{"formula": "Mo(110), with half a layer of O in threefold hollows (2×1), after adsorbing 7.2 F per nm²", "case": "1.12 nm² cell", "xc": "r2SCAN+rVV10", "remark": "a rebuilt layer, which a real surface needn't reach; from a provisional projection", "mean ICOHP of the intact back bonds to Mo, O before the modification (surface Mo bonded to 1 F of the added atoms) [eV]": -2.33, "mean ICOHP of the intact back bonds to Mo, O after the modification (surface Mo bonded to 1 F of the added atoms) [eV]": -2.24}